{"compound": "ZnCdO₂", "space_group": "#156", "system": "(112̄0) surface plane, 3.4 Å film", "method": "HSE06@PBE", "calculated smallest direct gap [eV]": 2.943}
{"compound": "AgBiPI", "space_group": "R3m", "system": "(11-20) surface, 6.1 Å film", "method": "PBEsol+D3(BJ)", "remark": "doubtful: it includes the strain energy of another functional's geometry", "surface energy [J/m²]": 0.70}
{"compound": "cinnabar HgTe", "space_group": "P3121", "system": "(10-10) surface, 10.9 Å film", "method": "HSE06@PBE", "calculated smallest direct gap [eV]": 1.473, "expt.": "bulk HgTe (F-43m): band gap = 0.0 eV (300 K)"}
{"compound": "GeBi₂Te₄", "space_group": "#160", "system": "isolated sheet, 1 layer", "method": "r²SCAN+rVV10", "remark": "doubtful: it includes the strain energy of another functional's geometry", "energy of formation [eV per atom]": -0.14}
{"compound": "WNbS₃Se", "space_group": "#156", "system": "substitutional iron on the niobium site (Fe_Nb), 1 in 4", "method": "PET-OMat-S (machine-learned potential)", "remark": "doubtful: it includes the strain energy of another functional's geometry", "substitution energy [eV]": 1.39}
{"compound": "C-type lutetia", "system": "neutral lutetium vacancy defect (v_Lu) (site 2 of 2), 40-atom cell, O-rich", "method": "r2SCAN", "defect formation energy [eV]": 4.51}
{"compound": "IrBa₂O₄", "space_group": "#139", "system": "neutral oxygen interstitial (Oᵢ), 35-atom cell", "method": "r²SCAN+D3(BJ)-ATM", "density of states within about 0.4 eV of the Fermi level [states/eV per atom]": 0.560}
{"compound": "VWS₂Se₂", "space_group": "#156", "system": "neutral antisite sulfur on the vanadium sublattice (S_V), 24-atom cell", "method": "PBE", "density of states within about 0.4 eV of the Fermi level [states/eV per atom]": 0.275, "net spin moment of the cell [μB]": 0.000, "largest spin moment on one atom [μB]": 0.000}
{"compound": "Ga₂PAs", "space_group": "#160", "system": "(112̄0) surface plane, 9.7 Å film", "method": "r2SCAN", "remark": "doubtful: it includes the strain energy of another functional's geometry", "surface energy [J/m²]": 0.79}
{"compound": "Na2CuAgCo4O8", "space_group": "P-1", "method": "r2SCAN", "energy of mixing from NaAgCo2O4 and NaCuCo2O4 in the C2/m structure [meV/atom]": 11.28}
{"compound": "Ga₂Al₂TeSeS₂", "system": "isolated sheet", "method": "HSE06@PBE", "remark": "doubtful", "ionization potential [eV]": 5.89}
{"compound": "ReSTe", "space_group": "#160", "system": "isolated sheet, 2 layers", "method": "PBE+D3(BJ)", "cleavage energy [J/m²]": 0.70}
{"compound": "Ga₂InSe₃", "system": "isolated sheet", "method": "PBEsol", "energy of formation [eV per atom]": -0.50}
{"compound": "LiHg3", "space_group": "P63/mmc", "system": "neutral H interstitial, under +1.2% of biaxial strain in the (0001) plane, 24-atom cell", "method": "r2SCAN", "density of states within about 0.4 eV of the Fermi level [states/eV per atom]": 0.278}
{"compound": "BiScO₂Te", "space_group": "#107", "system": "substitutional cadmium on the bismuth site (Cd_Bi), 1 in 5", "method": "PET-OMat-S (machine-learned potential)", "substitution energy [eV]": 0.12}
{"compound": "Bi₃AlGa₂", "space_group": "#119", "method": "PBEsol", "lowest optical phonon at the zone centre (negative if imaginary) [cm⁻¹]": 33.82}
{"compound": "trigonal tellurium", "system": "(0001) surface plane, 11.9 Å film", "method": "PBE", "distance between the film's outermost nuclei [Å]": 9.513}
{"compound": "2H delafossite cuprous aluminate", "system": "(112̄0) surface plane, 5.7 Å film", "method": "PBEsol", "mean distance to the nearest neighbour [Å]": 1.809, "distance between the film's outermost nuclei [Å]": 4.424, "shortest distance between two atoms [Å]": 1.766}
{"compound": "wurtzite InAs", "space_group": "P63mc", "system": "(10-10) surface, 11.2 Å film", "method": "HSE06+D3(BJ)", "electron affinity [eV]": 4.02, "expt.": "InAs (cubic, F-43m): electron affinity = 4.9 eV"}
{"compound": "Pb₂SSe", "space_group": "#6", "system": "substitutional arsenic on the selenium site (As_Se), 25% As", "method": "HSE06", "remark": "doubtful", "net spin moment of the cell [μB]": 0.047, "largest spin moment on one atom [μB]": 0.009}
{"compound": "AuCa₃", "space_group": "#62", "system": "(100) surface plane, 3.9 Å film", "method": "PBEsol", "density of states within about 0.2 eV of the Fermi level [states/eV per atom]": 0.682}
{"compound": "Ta₂O₅ (tantala)", "space_group": "#65", "system": "(100) surface plane, 9.7 Å film", "method": "PW91", "ionization potential [eV]": 6.22}
{"compound": "NaLiAl2Si4O12", "space_group": "C2", "method": "PBEsol", "density [g/cm³]": 3.219, "mean distance to the nearest neighbour [Å]": 1.703, "lattice constant a [Å]": 9.465, "lattice constant b [Å]": 8.524, "lattice constant c [Å]": 5.248, "β of the conventional cell [°]": 109.0}
{"compound": "MoWNb₂S₈", "space_group": "#25", "system": "substitutional tantalum on the niobium site (Ta_Nb) (site 2 of 2), 1 in 4", "method": "GFN1-xTB (tight binding)", "remark": "doubtful: it relaxed to a cell whose proportions differ from the given one's by over 8%", "density of states within about 0.4 eV of the Fermi level [states/eV per atom]": 0.489}